Q: What does HSE give for Pb3SnSeTe2S (space group Pmm2) (Pmm2 order with 62% unlike pairs)?
A: The theoretical band gap is 0.48 eV.

Q: What does r²SCAN give for Hf2Si (space group I4/mcm) (-1.5% uniaxial strain along [100])?
A: The volume is 18.3 Å³ per atom.

Task: estimate the SevenNet-0 (machine-learned potential) result for Sc$_3$N (space group R$\bar{3}$c, No. 167) ((10$\bar{1}$0)-plane biaxial strain: -0.5%).
Answer: volume 18.4 Å³ per atom

Q: What does GAM give for CeIn$_2$ (space group Cmmm, No. 65)?
A: The volume is 28.5 Å³ per atom.

Q: What does SCAN0 give for KHgN3O6 (space group R3)?
A: The theoretical band gap is 3.90 eV.

Q: What does GGA-PBEsol give for ScPd$_5$Ge$_2$ (space group Immm, No. 71)?
A: The volume is 16.1 Å³ per atom.

Q: What does PET-MAD-S 1.6 (machine-learned potential) give for Cu$_2$BiSbS$_2$Cl$_4$ (space group Amm2, No. 38)?
A: The volume is 21.9 Å³ per atom.

Task: estimate the GGA-PBEsol result for SrLi$_2$Pd (space group Cmcm, No. 63) (in the unit cell of SrMg$_2$Pd).
Answer: density of states within about 0.2 eV of the Fermi level 0.399 states/eV per atom

Q: What does r2SCAN+D3(BJ) give for C$_{13}$H$_{12}$N$_2$O$_2$ (space group P$\bar{1}$, No. 2) ((001)-plane biaxial strain: +2.4%)?
A: The hole mass (harmonic mean over directions) is 4.546 m_e, the energy relative to the unstrained cell is 0.340 meV/atom and the mean in-plane stress, positive in tension is 0.362 GPa.

Task: estimate the r2SCANh result for BaNiO2 (space group P3121) (spins up-up-down).
Answer: theoretical band gap 1.96 eV

Q: What does HSE give for InSnCrF$_6$ (space group P3, No. 143) (remark: doubtful: it includes the strain energy of another functional's geometry)?
A: The formation energy is -2.46 eV per atom.

Task: estimate the GGA-PBEsol result for RbK2Cu3Sb2 (space group R-3m).
Answer: bulk modulus 22 GPa